Calculated properties

Compound	Symmetry	Method	Remark	Highest-frequency Γ mode without LO–TO splitting [cm-1]
monoclinic Ag1 Ge1 P3 Si1	Cm	PET-MAD-S 1.6 (machine-learned potential)	without LO-TO splitting	483
rhombohedral Ca1 F1 N1 Sr1	R3m	PBEsol	without LO-TO splitting	452
tetragonal SrPdTe (strontium palladium telluride)	I41md	PET-OMAD-S (machine-learned potential)	without LO-TO splitting	194
monoclinic Sn2Zr3Se8 (tin zirconium selenide)	C2/m	PBEsol	without LO-TO splitting	240
orthorhombic Ge1 Pt1 Te1	Pca21	PBEsol	without LO-TO splitting	235
monoclinic Br4 Cl2 Te1 Tl2	C2/m	PBEsol	without LO-TO splitting	254
orthorhombic Sr-Ag-In compound SrAg2In5	Immm	PBEsol	without LO-TO splitting	164
Ti5Zn4Al	P4/mmm	PET-OMat-S (machine-learned potential)	without LO-TO splitting	295
orthorhombic Cr-Ir-Rh compound CrIr2Rh	Ama2	PET-OMat-S (machine-learned potential)	without LO-TO splitting	238
tetragonal Y2ScTe2 (yttrium scandium telluride)	P4/mbm	MACE-MPA-0 (machine-learned potential)	without LO-TO splitting	185
rhombohedral Pt-Cu compound PtCu6	R-3m	PET-MAD-S 1.6 (machine-learned potential)	without LO-TO splitting	230
Fe5CoPt4	Pmmm	EAM (force field)	without LO-TO splitting	260
tetragonal Zr-Fe-Zn compound Zr5FeZn4	P4/mmm	PET-OMat-S (machine-learned potential)	without LO-TO splitting	212
tetragonal Ag-Cu-Al compound AgCuAl3	I4mm	PET-OMat-S (machine-learned potential)	without LO-TO splitting	275
trigonal Fe-Co-Ni compound FeCo3Ni2	P3m1	PBEsol	without LO-TO splitting	306
orthorhombic KPdH (potassium palladium hydride)	Cmcm	MACE-MPA-0 (machine-learned potential)	without LO-TO splitting	1399